compound; symmetry; system; functional; remark; result; measured
ordered In0.25Ga0.75Se; -; ultrathin sheet; DFT (LDA); doubtful; EA 4.28 eV; -
orthorhombic Li3Si; Immm, No. 71; -; DFT (PBEsol); -; V/N 14.5 Å³/atom; -
tetragonal Ag2GeHgSe4(100) surface; I-42m, No. 121; slab thickness = 14.7 Å; vdW-DF-C09; -; IP 5.69 eV; -
trigonal BaS3Sc2(11-20) surface; P-3m1, No. 164; slab thickness = 9.5 Å; DFT (LDA); -; electronic DOS in a window of about ±0.2 eV centered on the Fermi energy 0.566 states/eV per atom; -
NiZn2Al6; P-62m; -; MACE-MPA-0 (machine-learned potential); -; "C44 29.96 GPa; Poisson's ratio (Hill) 0.352; polycrystalline longitudinal elastic wave velocity vl 5.116 km/s; vt (polycrystal) 2.447 km/s; Debye temperature derived from elastic moduli 330.3 K"; -
cubic AgAuMgTi; F-43m, No. 216; Li-for-Ag substitution, on 1 of 8 sublattice sites; hybrid DFT (HSE06); -; electronic DOS in a window of about ±0.4 eV centered on the Fermi energy 0.451 states/eV per atom; -
Pt2ZnAu; C2/c; -; DFT (r2SCAN); -; "vt (polycrystal) 1.343 km/s; Debye temperature derived from elastic moduli 182.4 K"; -
monoclinic CrV3; C2/m, No. 12; -; PET-OMat-S (machine-learned potential); -; "arithmetic mean of the Voigt and Reuss shear moduli 28.09 GPa; Hill Young's modulus EH 80.25 GPa; Poisson's ratio (Hill) 0.429; polycrystalline longitudinal elastic wave velocity vl 5.840 km/s; vt (polycrystal) 2.065 km/s; Debye temperature derived from elastic moduli 297.8 K"; -
rhombohedral cadmium sulfide (CdS); R3m, No. 160; neutral interstitial H, periodic cell with 24 atoms; r²SCAN+D3(BJ); doubtful: the moment doesn't fit the electron count, so bands are partly filled on this k-mesh; "calculated maximum gap around the Fermi energy 1.310 eV; calculated HOMO-LUMO energy gap ΔEHL 0.000 eV"; undoped CdS (hexagonal, P63mc): band gap 2.42 eV
monoclinic Al4CuGdGe2; C2/m, No. 12; -; hybrid DFT (HSE06); -; "electronic DOS in a window of about ±0.4 eV centered on the Fermi energy 0.148 states/eV per atom; spin polarization near the Fermi level 10.74 %; largest on-site spin moment 7.100 Bohr magnetons"; -
corundum-type titanium(III) oxide; -; Al-for-Ti substitution, on 1 of 16 sublattice sites; DFT (r2SCAN); -; "a 5.073 Å; cell length c 13.74 Å; ⟨d⟩ from the doped site to its 6 NNs 1.939 Å; lattice volume change on a per-atom basis -1.036 %"; -
Au4Si; -; (110)-oriented slab, approximately 8 Å thick; hybrid DFT (HSE06); doubtful: this k-mesh is coarse for a metal; work function 4.44 eV; -